PBE+U predicts that Rb3NiO3 (P21/c) has a largest on-site spin moment of 1.990 μB.